First-principles data

Task: estimate the TM result for GaAgBa2 in #160 (remark: doubtful).
Answer: average Fermi velocity 2.609 10⁵ m/s

Q: What does DFT-LDA give for ZnYAgCa in #99?
A: The average Fermi velocity is 3.910 10⁵ m/s.

Q: What does r2SCAN meta-GGA give for InSc2Te in #160 (on the lattice of Sc2InSe) (remark: doubtful)?
A: The average Fermi velocity is 3.082 10⁵ m/s.

Q: What does r2SCAN meta-GGA give for NiPt in Pm-3m (remark: doubtful)?
A: The average Fermi velocity is 3.238 10⁵ m/s.

Q: What does HSE06 hybrid DFT give for MgAl in Cmcm (remark: doubtful)?
A: The average Fermi velocity is 10.77 10⁵ m/s.

Task: estimate the vdW-DF3-opt1 result for ZnMgSc2 in #123 (remark: doubtful).
Answer: average Fermi velocity 1.968 10⁵ m/s

Task: estimate the rMS-RPBEl result for In2ZnTi in #123 (remark: doubtful).
Answer: average Fermi velocity 6.163 10⁵ m/s

Task: estimate the HSE06 hybrid DFT result for Ag in R-3m (remark: doubtful).
Answer: average Fermi velocity 15.53 10⁵ m/s